Simulation summary

m-ZrO$_{2}$, substitutional platinum impurity at the zirconium site, net spin 1 μB at charge -1 and 0 μB at charge -2, in a metastable form at charge -2 by r2SCAN (remark: one charge is never the lowest (negative U); such values missed their lab check) -> Franck–Condon relaxation energy in charge state -1 after a vertical transition from charge state -2 1.16 eV, Huang–Rhys factor for lattice relaxation after the charge-state change -2 → -1, evaluated in charge state -1 29, effective phonon frequency ħΩ for charge state -1 in the -1/-2 configuration coordinate diagram 34 meV, Franck–Condon relaxation energy in charge state -2 after a vertical transition from charge state -1 0.97 eV, Huang–Rhys factor for lattice relaxation after the charge-state change -1 → -2, evaluated in charge state -2 29, effective phonon frequency ħΩ for charge state -2 in the -1/-2 configuration coordinate diagram 27 meV
wurtzite ZnO [P63mc], Cu on Zn's site next to Sn on Zn's site, charge +2, spin 1/2, about C1 symmetry, nucleus: O with 1 Cu at 1.91 Å and 3 Zn at 1.97 to 2.00 Å, 1.91 Å from the atom with the most spin by PBEsol on HSE06 geometries -> ¹⁷O hyperfine coupling (A$_{xx}$ + A$_{yy}$ + A$_{zz}$)/3 -27.5 MHz, uniaxial hyperfine constant b of the oxygen-17 nucleus (A∥ = a + 2b) -20.6 MHz, ¹⁷O C$_{Q}$ -2.49 MHz, spin-up minus spin-down electron count in the atom's Voronoi cell 0.126 electrons
monoclinic HfO2 [P21/c], Al on Hf's site next to Y on Hf's site, charge -1, spin 1/2, about C1 symmetry, nucleus: Hf with 7 O at 2.03 to 2.28 Å, 3.71 Å from the atom with the most spin by HSE06 (remark: this charge is never the stable one) -> spin-up minus spin-down electron count in the atom's Voronoi cell 0.000 electrons, d-orbital spin population in the atom's PAW sphere -0.001 electrons
ordered Hf$_{0.5}$Zr$_{0.5}$O$_{2}$ [Pc], substitutional nitrogen impurity at the oxygen site next to a substitutional yttrium impurity at the zirconium site, polar orthorhombic phase, Hf and Zr in alternate (001) planes, charge +1, spin 1/2, on the O site with 2 Hf and 1 Zr at a mean 2.11 Å, about C1 symmetry, nucleus: Zr with 7 O at 1.99 to 2.26 Å, 2.99 Å from the atom with the most spin by HSE06 (remark: the isotropic part is numerically unsure by about 3 MHz; the isotropic part lacks core polarization) -> zirconium-91 principal hyperfine coupling (smallest in magnitude) -4.29 MHz, zirconium-91 principal hyperfine coupling (intermediate in magnitude) -4.48 MHz, largest-magnitude principal value of the ⁹¹Zr hyperfine tensor -8.46 MHz
HfO$_{2}$-covered Si(001), O atom (bonded to 1 Si at 1.64 Å and 1 Hf at 2.07 Å with an angle of 136°; 4.1 Å from the defect's centre; 0.9 Å into the amorphous HfO2 from the interface) at a Si dangling bond (backed by two Si and one O) with added OH (charge 0; 0.4 Å into the amorphous HfO2 from the interface) in a stack by HSE06 ΔSCF (remark: atoms' shifts narrowly missed their lab check; one small model of the interface) -> O 1s chemical shift from the average binding energy in the bulk-like region of the amorphous HfO$_{2}$ in the absence of the defect 0.38 eV
initially bare anatase TiO2(001), after adsorbing 1.6 HCl per nm², 1.28 nm² cell by r2SCAN+rVV10 (remark: a rebuilt layer, which a real surface needn't reach; the starting surface has a lower form) -> valence band maximum of the slab's upper half relative to vacuum -7.99 eV, CBM of the slab's upper half vs. vacuum -5.41 eV
antipolar orthorhombic (Pbca) ZrO2 with Nd on 6.25% of the cation sites and compensating vacancies on 1.56% of the O sites, clamped to the polar phase's (111) plane at +2% biaxial strain, in its own lowest orientation, one quasi-random Zr30Nd2O63 cell by HSE06 on r2SCAN+rVV10 geometries (remark: not checked against measurements; 4f levels left out) -> computed bandgap energy (counting any defect levels) 5.21 eV
complex of chlorine with a Ge dangling bond (back-bonded to 2 Ge + 1 O) in the near-interface region of Al$_{2}$O$_{3}$ on Ge(001), 0.2 Å into the Ge from interface 2, the lower (001) face of Ge against Al2O3 by HSE06 (remark: one site in one model; shallow levels aren't counted; a lower structure may be missing) -> single stable charge state over the full range of E$_{F}$ in the Ge gap 0.00 e